Calculated properties

DFT (r2SCAN) run on Ga3RhSr4 (Pmm2, No. 25) finished: reflectance at a wavelength of 450 nm = 44 %, reflectance at a wavelength of 550 nm = 50 %, reflectance at a wavelength of 633 nm = 48 %, reflectance at a wavelength of 650 nm = 49 %
DFT (r2SCAN) run on LaMgRhGe2 (I-4m2) finished: reflectance at a wavelength of 450 nm = 44 %, reflectance at a wavelength of 550 nm = 48 %, reflectance at a wavelength of 633 nm = 48 %, reflectance at a wavelength of 650 nm = 49 %
DFT (r2SCAN) run on Ga4InPd3La2 (P-4m2, No. 115) finished: reflectance at a wavelength of 450 nm = 47 %, reflectance at a wavelength of 550 nm = 54 %, reflectance at a wavelength of 633 nm = 56 %, reflectance at a wavelength of 650 nm = 57 %
DFT (r2SCAN) run on MgHf5 (P-62m) finished: reflectance at a wavelength of 450 nm = 51 %, reflectance at a wavelength of 550 nm = 54 %, reflectance at a wavelength of 633 nm = 56 %, reflectance at a wavelength of 650 nm = 57 %
DFT (r2SCAN) run on Sc2Rh5Ge (Pbam) finished: reflectance at a wavelength of 450 nm = 57 %, reflectance at a wavelength of 550 nm = 54 %, reflectance at a wavelength of 633 nm = 52 %, reflectance at a wavelength of 650 nm = 52 %
DFT (r2SCAN) run on GaNi2Sc6 (Immm, No. 71) finished: reflectance at a wavelength of 450 nm = 48 %, reflectance at a wavelength of 550 nm = 54 %, reflectance at a wavelength of 633 nm = 55 %, reflectance at a wavelength of 650 nm = 56 %
DFT (r2SCAN) run on V6C2N (P-31m, No. 162) finished: reflectance at a wavelength of 450 nm = 53 %, reflectance at a wavelength of 550 nm = 58 %, reflectance at a wavelength of 633 nm = 58 %, reflectance at a wavelength of 650 nm = 58 %
DFT (r2SCAN) run on Ti3N2S (P63/mmc) finished: reflectance at a wavelength of 450 nm = 57 %, reflectance at a wavelength of 550 nm = 73 %, reflectance at a wavelength of 633 nm = 77 %, reflectance at a wavelength of 650 nm = 78 %
DFT (r2SCAN) run on Be2PdZr2 (P4/mbm, No. 127) finished: reflectance at a wavelength of 450 nm = 48 %, reflectance at a wavelength of 550 nm = 56 %, reflectance at a wavelength of 633 nm = 59 %, reflectance at a wavelength of 650 nm = 59 %
r²SCAN+rVV10 run on YLa4As5 (I4/m, No. 87) finished: reflectance at a wavelength of 450 nm = 34 %, reflectance at a wavelength of 550 nm = 32 %, reflectance at a wavelength of 633 nm = 34 %, reflectance at a wavelength of 650 nm = 35 %
DFT (r2SCAN) run on Ga2AuLa2 (C2/m, No. 12) finished: reflectance at a wavelength of 450 nm = 51 %, reflectance at a wavelength of 550 nm = 52 %, reflectance at a wavelength of 633 nm = 53 %, reflectance at a wavelength of 650 nm = 53 %
DFT (r2SCAN) run on Pd6TaHf (P6_3/mmc, No. 194) finished: reflectance at a wavelength of 450 nm = 60 %, reflectance at a wavelength of 550 nm = 61 %, reflectance at a wavelength of 633 nm = 57 %, reflectance at a wavelength of 650 nm = 56 %